Simulation summary

Formula & System & Theory & Remark & Result \\
\hline
(0001) face of β-Si₃N₄ bearing 6.0 NH₂ and 6.0 NH per 100 Å² & reaction N-H* + SiH2(NHtBu)2 → N-SiH(NHtBu)2* + H2 (first ligand exchange), in-plane supercell area of 1.50 nm² & HSE06-D3(BJ)//r2SCAN+rVV10 & - & theoretical pre-reaction bandgap of the thin slab with surface states included 4.14 eV; E_HOMO (slab, vs. vacuum, before reaction) -4.87 eV; lowest unoccupied orbital energy of the unreacted slab on the vacuum scale -0.73 eV; theoretical band gap of the thin slab at the transition state (surface states included) 4.29 eV; theoretical E_LUMO − E_HOMO of the thin slab after the step (surface states counted, any volatile product removed) 4.19 eV; E_HOMO − E_vac of the slab after the reaction step with any gaseous product removed -5.07 eV \\
bare (110) surface of rutile SnO₂ & etch step CH3F(g) → CH3 (on 1 O) + F (on 1 Sn) (CH3F breaking its C-F bond), simulation cell of 1.29 nm² & HSE06-D3(BJ)//r2SCAN+rVV10 & sensitive to the slab's thickness & theoretical pre-reaction bandgap of the thin slab with surface states 2.39 eV; HOMO level of the slab before the etch step (E_vac = 0) -8.66 eV; slab conduction band minimum (CBM) including surface states, relative to vacuum, before reaction -6.28 eV; theoretical thin-slab band gap including surface states at the transition state 2.42 eV; theoretical band gap of the thin slab with adsorbed products, including surface states 2.41 eV \\